Formula & Case & Method & Remark & Result \\
\hline
Si(111) bearing one H per top Si atom, following adsorption of 2.6 HF per nm² & surface unit cell of 1.15 nm² & r2SCAN+rVV10 & a rebuilt layer, which a real surface needn't reach; this method missed its lab check on level shifts & highest occupied state of the slab relative to the vacuum level -5.47 eV; LUMO level of the slab relative to vacuum -4.08 eV \\
amorphous Si₃N₄ surface terminated with 4.3 NH₂ and 4.3 NH per nm² & etch step (*N)SiF3 + H2O(g) → *NH + SiF3(OH)(g) (H2O breaking the last Si-N back bond; once the site has reacted with 2 HF; the site also has a dative bond to *NH2), reactant geometry at Si: r(Si–F) = 1.61, 1.61, 1.63 Å and r(Si–N) = 1.73, 2.15 Å, scissile bond 1.73 Å, A_cell = 1.16 nm² & r2SCAN+rVV10 & one patch of a glass that a learned potential made; one site of one small amorphous model; the surface is metastable, as it has a lower form & vacuum-aligned HOMO level of the starting slab -4.94 eV; vacuum-aligned LUMO level of the starting slab -0.98 eV; outward dipole moment of the cell at the TS relative to the unreacted surface -0.10 e Å; TS Hirshfeld charge (reacting Si atom) 0.48 e \\
α-cristobalite SiO₂(101) surface with 4.9 single silanols/nm² & etch step (*O)Si(CH3)3 + H2O(g) → *OH + Si(CH3)3(OH)(g) (H2O breaking the last Si-O back bond), 1.63 nm² supercell & r2SCAN+rVV10 & - & position of the slab's highest occupied electronic level after the step and loss of any gaseous product (vacuum level set to zero) -8.33 eV; slab LUMO energy vs. vacuum after reaction, with any gas-phase product removed -1.62 eV; Δμ⊥ per cell (outward positive, post-step minus pre-step surface, any gas product gone) -0.24 e Å \\